{"compound": "TaF₅ adsorbate on a clean NiAl(110) substrate", "system": "not dissociated, surface concentration 1.08E14 cm-2", "method": "rev-vdW-DF2", "closest bonding distance of adsorbate Ta to surface Ni [Å]": 2.50}
{"compound": "clean NiSi(010) with adsorbed TaCl₅, face indexed in Pnma with b the shortest axis", "system": "not dissociated, surface concentration 0.89E14 cm-2", "method": "vdW-DF2", "remark": "the thin slab distorts; the surface is metastable, as it has a lower form; at best metastable, as a reacted form is lower in r2SCAN+rVV10", "closest bonding distance of adsorbate Ta to surface Ni [Å]": 2.69}